Simulation summary

- tetragonal MgRu2As2 in I4/mmm, No. 139: r2SCAN plasma frequency 3.95 eV, rms Fermi velocity 5.69 ×10⁵ m/s, resistivity times mean free path 18.5 ×10⁻¹⁶ Ω m², lowest plasma frequency 3.76 eV, highest plasma frequency 4.31 eV, resistivity times mean free path along best axis 14.8 ×10⁻¹⁶ Ω m²